Q: What does r²SCAN give for CdS (#216) (under uniaxial tension along [111], all other stress components relaxed) (remark: not checked against measurements)?
A: The engineering strain corresponding to the ideal tensile strength is 16.7 %.

Q: What does rev-vdW-DF2 give for Ni on C(111) diamond fully capped with H (one per top C atom), single-adatom limit (remark: the same calculation in r2SCAN+rVV10 missed its lab check on barriers; it has partly or wholly broken a bond of the surface)?
A: The lowest hopping diffusion barrier is 0.922 eV.

Task: estimate the PBEsol ΔSCF on r2SCAN+rVV10 geometries result for a surface Ti atom (bonded to 8 Si, and to 2 C of the adsorbate; level with the adsorbate-free surface's top heavy atom) beside intact adsorbed C2H2 on pristine (001) facet of C54-type TiSi₂ (θ = 0.64 nm⁻²) (remark: its lab check passed, but had no case like this; the thin slab distorts; the surface is metastable, as it has a lower form).
Answer: Ti 2p3/2 BE shift from the substrate signal 0.32 eV

Q: What does r2SCAN+rVV10 give for the band of the bend of OH bonded to Ga and Hf (the higher in wavenumber of 2 such; one mode per cell) at the reacting site after the step O-H* + HfCl4 → O-HfCl3* + HCl on a-InGaZnO₄ surface at a coverage of 6.9 OH/nm² (slab model with a cell area of 1.2 nm²) (remark: not checked against measurements; one small patch, and a learned potential made the glass; the product may have lower forms)?
A: The infrared intensity I⊥ (per cell, field perpendicular to the surface plane) is 74 km/mol.